First-principles data

| formula | space group | method | result |
|---|---|---|---|
| Ca₂Bi₃ | No. 71 | r2SCAN+rVV10 | ⟨q_Bader⟩(Ca) 1.39 e; ⟨q_Bader⟩(Bi) -0.93 e |
| Ca2OsO6 | P42/mnm | r2SCAN | ⟨q_Bader⟩(Ca) 1.63 e; ⟨q_Bader⟩(Os) 3.03 e; ⟨q_Bader⟩(O) -1.05 e |
| C₁₃H₁₀Cl₅NO | No. 2 | r2SCAN+rVV10 | ⟨q_Bader⟩(C) 0.19 e; ⟨q_Bader⟩(H) 0.11 e; ⟨q_Bader⟩(O) -1.23 e; ⟨q_Bader⟩(N) -1.34 e; ⟨q_Bader⟩(Cl) -0.19 e |
| K2SrCl4 | Pbam | r2SCAN+rVV10 | ⟨q_Bader⟩(K) 0.86 e; ⟨q_Bader⟩(Sr) 1.62 e; ⟨q_Bader⟩(Cl) -0.84 e |
| Ca₈MgRh₂ | No. 12 | r2SCAN | ⟨q_Bader⟩(Ca) 1.10 e; ⟨q_Bader⟩(Mg) -2.19 e; ⟨q_Bader⟩(Rh) -3.29 e |
| Au₂InAl₂ | No. 194 | r2SCAN | ⟨q_Bader⟩(Au) -2.19 e; ⟨q_Bader⟩(In) 0.69 e; ⟨q_Bader⟩(Al) 1.85 e |
| LaPS | No. 62 | r2SCAN | ⟨q_Bader⟩(La) 1.82 e; ⟨q_Bader⟩(P) -0.56 e; ⟨q_Bader⟩(S) -1.26 e |
| MgHfB₄ | No. 71 | r2SCAN | ⟨q_Bader⟩(Mg) 1.68 e; ⟨q_Bader⟩(Hf) 1.74 e; ⟨q_Bader⟩(B) -0.85 e |
| Na₄Sc₃CrSe₈ | No. 166 | r2SCAN | ⟨q_Bader⟩(Na) 0.86 e; ⟨q_Bader⟩(Sc) 1.82 e; ⟨q_Bader⟩(Cr) 1.32 e; ⟨q_Bader⟩(Se) -1.28 e |
| IrV₅Te₁₂ | No. 8 | r2SCAN+rVV10 | ⟨q_Bader⟩(Ir) -0.43 e; ⟨q_Bader⟩(V) 1.14 e; ⟨q_Bader⟩(Te) -0.44 e |
| CsNaSnBr6 | P312 | r2SCAN+rVV10 | ⟨q_Bader⟩(Cs) 0.88 e; ⟨q_Bader⟩(Na) 0.87 e; ⟨q_Bader⟩(Sn) 1.82 e; ⟨q_Bader⟩(Br) -0.60 e |
| Y4Sb3Se | Cmmm | r2SCAN+rVV10 | ⟨q_Bader⟩(Y) 1.74 e; ⟨q_Bader⟩(Sb) -1.80 e; ⟨q_Bader⟩(Se) -1.53 e |
| NpRu₂RhB₂ | No. 65 | r2SCAN | ⟨q_Bader⟩(Np) 1.31 e; ⟨q_Bader⟩(Ru) -0.25 e; ⟨q_Bader⟩(Rh) -0.38 e; ⟨q_Bader⟩(B) -0.21 e |
| BaCa5Au6 | P2/m | r2SCAN | ⟨q_Bader⟩(Ba) 1.16 e; ⟨q_Bader⟩(Ca) 1.39 e; ⟨q_Bader⟩(Au) -1.36 e |
| PbMgOsO₆ | No. 149 | r2SCAN | ⟨q_Bader⟩(Pb) 1.66 e; ⟨q_Bader⟩(Mg) 1.76 e; ⟨q_Bader⟩(Os) 2.90 e; ⟨q_Bader⟩(O) -1.05 e |
| Ti₂O₃F | No. 31 | r2SCAN+U | ⟨q_Bader⟩(Ti) 2.27 e; ⟨q_Bader⟩(O) -1.25 e; ⟨q_Bader⟩(F) -0.80 e |